tetragonal Rb₂SI₄ in I4/mmm by AM05 (remark: without LO-TO splitting) -> top zone-centre optical mode 202 cm⁻¹